Calculated properties

At the HISS level, a (1 0 0)-oriented surface of B2NP (space group Pmn2_1) (7.2 Å film) shows a conduction band minimum below the vacuum level of 3.6 eV.